First-principles data

Compound	Symmetry	Case	Theory	CBM effective mass [mₑ]
Sc2S2Te	Immm	+3% biaxial strain in the (001) plane	hybrid DFT (HSE06)	0.63